{"compound": "K2Sb2STe3", "space_group": "P1", "method": "mBEEF", "electron effective mass m* [m_e]": 0.44}
{"compound": "rhombohedral Ca₂HgI₄", "space_group": "R3̄m, #166", "system": "atomically thin sheet, number of layers: 2", "method": "r²SCAN", "remark": "doubtful: the result may have an error that comes from the set-up or the analysis", "electron effective mass m* [m_e]": 0.62}
{"compound": "monoclinic Pb₃S₂Se", "space_group": "P2₁/m, #11", "method": "r²SCAN", "electron effective mass m* [m_e]": 0.17}
{"compound": "ZrSnS4", "space_group": "Pmn21", "system": "sheet, 2 layers", "method": "rev-vdW-DF2", "remark": "doubtful: the gap is so narrow that the bands may be inverted", "electron effective mass m* [m_e]": 0.38}